Calculated properties

hexagonal-diamond germanium (P6₃/mmc), (0001) plane strained biaxially by +1.5%; r2SCAN meta-GGA; lowest optical phonon at the zone centre (negative if imaginary): 57.46 cm⁻¹
ordered Ge₀.₇₅Si₀.₂₅ (P4̄m2), +3% [100]/[001] shear strain; GFN1-xTB (tight binding); lowest optical phonon at the zone centre (negative if imaginary): 70.11 cm⁻¹
GaAlNP (P3m1), at 3 gigapascals; PET-OMat-S (machine-learned potential); lowest optical phonon at the zone centre (negative if imaginary): 69.01 cm⁻¹
calcium magnesium nitride (P3̄m1); PET-OMat-S (machine-learned potential); lowest optical phonon at the zone centre (negative if imaginary): 175.6 cm⁻¹
anatase hafnium dioxide; DFT-LDA; lowest optical phonon at the zone centre (negative if imaginary): 118.5 cm⁻¹; mean electronic relative permittivity: 4.165; long-wavelength refractive index (mean over directions): 2.041; birefringence (extraordinary less ordinary index): -0.026; vs measured: HfO2 (phase not stated): electronic permittivity = 4 (refractive index squared), refractive index = 1.95 (infrared)
Cd₂Hg₂SeTe₃ (Pmm2); SevenNet-0 (machine-learned potential); lowest optical phonon at the zone centre (negative if imaginary): 22.84 cm⁻¹
Th₂AsPTe₂ (P4̄m2); SevenNet-0 (machine-learned potential); lowest optical phonon at the zone centre (negative if imaginary): -63.59 cm⁻¹
orthorhombic palladium diselenide; r²SCAN+rVV10; lowest optical phonon at the zone centre (negative if imaginary): 67.02 cm⁻¹
TaHg₃ (Pm3̄m); r2SCAN meta-GGA; lowest optical phonon at the zone centre (negative if imaginary): 64.54 cm⁻¹
ordered GeS₀.₂₅Se₀.₇₅ (Imma); DFT-LDA; lowest optical phonon at the zone centre (negative if imaginary): -108.5 cm⁻¹
Cs₂LiGaH₄F₂ (C2/m), +2% uniaxial strain parallel to [001]; GGA-PBEsol; lowest optical phonon at the zone centre (negative if imaginary): 47.63 cm⁻¹; mean electronic relative permittivity: 3.174; long-wavelength refractive index (mean over directions): 1.782
HfZr₂Ti₂N₅ (R3̄m); PET-MAD-S 1.6 (machine-learned potential); lowest optical phonon at the zone centre (negative if imaginary): 89.47 cm⁻¹
rutile titania (P4₂/mnm), (001) plane strained biaxially by +1.2%; GGA-PBEsol; lowest optical phonon at the zone centre (negative if imaginary): 27.29 cm⁻¹; mean electronic relative permittivity: 7.891; long-wavelength refractive index (mean over directions): 2.809; vs measured: unstrained TiO2 (rutile, P42/mnm): electronic permittivity = 7.37 (weighted mean over directions), refractive index = 2.903 (at 589 nm, higher of two principal indices)
sodium lanthanum titanate (I4̄2m); SevenNet-l3i5+D3(BJ) (machine-learned potential); lowest optical phonon at the zone centre (negative if imaginary): -75.54 cm⁻¹
wurtzite aluminium nitride (P6₃mc); MEAM (force field); lowest optical phonon at the zone centre (negative if imaginary): 195.4 cm⁻¹
CdZnS2 (P63mc); GGA-PBEsol; lowest optical phonon at the zone centre (negative if imaginary): 35.06 cm⁻¹